Simulation summary

When RhZrP (Pnma, #62) is calculated with PBEsol, the density is 8.33 g/cm³ and the states at Fermi level is 0.10 per eV per atom.
When ZnMg14O15 (I4/m, #87) is calculated with r2SCAN+rVV10, the density is 3.86 g/cm³, the energy above competing phases is 4 meV/atom and the cohesive energy is 5.26 eV/atom.
We ran r²SCAN on V3PN (Cmcm, #63) and found that its density is 5.99 g/cm³, its energy above competing phases is 17 meV/atom, its cohesive energy is 5.49 eV/atom and its states at Fermi level is 0.63 per eV per atom.
We ran r²SCAN on BiAsO4 (I41/amd) and found that its density is 6.76 g/cm³, its energy above competing phases is 17 meV/atom and its cohesive energy is 4.17 eV/atom. Experimentally, BiAsO4 (rooseveltite, monazite type, P21/c) has a density of 7.21 g/cm³ (from X-ray cell).
When matlockite-type SrIF is calculated with r²SCAN, the density is 4.66 g/cm³, the energy above competing phases is -47 meV/atom and the cohesive energy is 4.45 eV/atom.
When K2NiF4-type Ca2SiO4 (I4/mmm) is calculated with r²SCAN, the density is 3.86 g/cm³, the energy above competing phases is 153 meV/atom and the cohesive energy is 6.06 eV/atom. Experimentally, Ca2SiO4 (belite) has a density of 3.28 g/cm³.
We ran r²SCAN on BiPd2Y4Ca (I4/mcm, #140) and found that its density is 6.43 g/cm³, its energy above competing phases is 40 meV/atom, its cohesive energy is 4.38 eV/atom and its states at Fermi level is 0.84 per eV per atom.
When PtSrBaTe (F-43m, #216) is calculated with r2SCAN+rVV10, the density is 7.45 g/cm³ and the cohesive energy is 4.42 eV/atom.
When Li2AcSn (Fm-3m) is calculated with r²SCAN, the density is 6.31 g/cm³, the energy above competing phases is 101 meV/atom, the cohesive energy is 2.95 eV/atom and the states at Fermi level is 0.32 per eV per atom.
When PdNdAs (P63/mmc, #194) is calculated with r²SCAN, the density is 8.40 g/cm³, the energy above competing phases is -27 meV/atom and the states at Fermi level is 0.28 per eV per atom.
We ran r2SCAN+rVV10 on SrBiO2Cl (Cmcm) and found that its density is 6.19 g/cm³, its energy above competing phases is -56 meV/atom and its cohesive energy is 4.60 eV/atom.
When RhB (P63/mmc, #194) is calculated with r²SCAN, the density is 9.35 g/cm³, the energy above competing phases is -64 meV/atom, the cohesive energy is 6.25 eV/atom and the states at Fermi level is 0.13 per eV per atom.
When Pd3Sb (Fm-3m, #225) is calculated with r²SCAN, the density is 11.26 g/cm³, the energy above competing phases is 57 meV/atom, the cohesive energy is 4.08 eV/atom and the states at Fermi level is 0.44 per eV per atom.
When PbNa2F6 (Immm, #71) is calculated with r2SCAN+rVV10, the density is 5.37 g/cm³ and the cohesive energy is 3.78 eV/atom.
We ran r²SCAN on Al4CoMn (F222, #22) and found that its density is 4.78 g/cm³, its energy above competing phases is 108 meV/atom and its cohesive energy is 3.97 eV/atom.
When BiTlCl6 (C2/m, #12) is calculated with vdW-DF3-opt2, the density is 4.60 g/cm³.
When Na3TlI4 (Cmmm) is calculated with r2SCAN+rVV10, the density is 4.58 g/cm³, the energy above competing phases is 21 meV/atom and the cohesive energy is 2.71 eV/atom.
We ran vdW-DF3-opt2 on ThLaI6 (R3, #146) and found that its density is 5.45 g/cm³, its energy above competing phases is 127 meV/atom and its states at Fermi level is 0.93 per eV per atom.
We ran r2SCAN+rVV10 on lucabindiite (KAs4O6Cl) and found that its density is 3.76 g/cm³, its energy above competing phases is -12 meV/atom and its cohesive energy is 4.11 eV/atom.
We ran vdW-DF-cx on PtLi2Cl6 (P-31m, #162) and found that its density is 3.53 g/cm³ and its energy above competing phases is -60 meV/atom.
We ran r²SCAN on Al13Ti5Hf2 (Pmmm, #47) and found that its density is 4.83 g/cm³, its energy above competing phases is 23 meV/atom, its cohesive energy is 4.60 eV/atom and its states at Fermi level is 0.40 per eV per atom.
When Nb3V2Ge3 (P63/mcm) is calculated with r²SCAN, the density is 8.05 g/cm³, the energy above competing phases is 24 meV/atom, the cohesive energy is 5.53 eV/atom and the states at Fermi level is 0.59 per eV per atom.
We ran r2SCAN+U on PbFeO3 (R3) and found that its density is 8.38 g/cm³ and its energy above competing phases is 77 meV/atom.
We ran r²SCAN on AuLaTe (Pnma, #62) and found that its density is 8.74 g/cm³, its energy above competing phases is 62 meV/atom and its cohesive energy is 4.54 eV/atom.
We ran r2SCAN+rVV10 on gamma-TaON and found that its density is 8.73 g/cm³, its energy above competing phases is 78 meV/atom and its cohesive energy is 7.49 eV/atom.
When ilmenite-type NbNaO3 (R-3, #148) is calculated with r²SCAN, the density is 4.25 g/cm³, the energy above competing phases is -49 meV/atom and the cohesive energy is 5.95 eV/atom. As measured, NbNaO3 (orthorhombic, Pbcm) has a density of 4.55 g/cm³.
When BiHgZr2N (P3m1, #156) is calculated with r²SCAN, the density is 9.82 g/cm³, the cohesive energy is 4.62 eV/atom and the states at Fermi level is 0.511 per eV per atom.
We ran r2SCAN+rVV10 on CsKCu4Si2 (P63/mmc) and found that its density is 4.44 g/cm³, its energy above competing phases is 51 meV/atom, its cohesive energy is 3.53 eV/atom and its states at Fermi level is 0.43 per eV per atom.
We ran r²SCAN on CaGeSi3O9 (P-6c2, #188) and found that its density is 3.35 g/cm³, its energy above competing phases is 53 meV/atom and its cohesive energy is 6.06 eV/atom.
We ran r2SCAN+U on MnCoSr2O6 (Fm-3m, #225) and found that its density is 5.63 g/cm³, its energy above competing phases is 62 meV/atom and its states at Fermi level is 0.41 per eV per atom.
We ran r²SCAN on Ni4MgSr (F-43m, #216) and found that its density is 6.46 g/cm³, its energy above competing phases is 119 meV/atom, its cohesive energy is 3.67 eV/atom and its states at Fermi level is 0.70 per eV per atom.
We ran r2SCAN+rVV10 on Ba2IrPtGa2 (P21/m) and found that its density is 8.90 g/cm³, its energy above competing phases is 73 meV/atom, its cohesive energy is 4.68 eV/atom and its states at Fermi level is 0.51 per eV per atom.